Simulation summary

Formula  Space group  Functional  Result
orthorhombic Ta$_4$W$_3$Ru  Pmmm  hybrid DFT (HSE06)  N(E) within ~0.4 eV of E$_F$ 0.406 states/eV per atom
rhombohedral TlCoF$_6$  R$\bar{3}$  vdW-DF2  N(E) within ~0.4 eV of E$_F$ 0.511 states/eV per atom; spin polarization near E$_F$ -54.21 %; maximum spin magnetic moment on a single atom 3.071 Bohr magnetons
NbSnS2Se2  P-1  r2SCAN+SOC  N(E) within ~0.4 eV of E$_F$ 0.365 states/eV per atom
tetragonal Fe$_2$CuAl$_3$  P4/mmm  DFT-PBEsol  N(E) within ~0.4 eV of E$_F$ 0.869 states/eV per atom; spin polarization near E$_F$ -10.15 %; maximum spin magnetic moment on a single atom 0.124 Bohr magnetons